Simulation summary

* Na2AgPS4 (I-4, tetragonal): LDA volume 20 Å³ per atom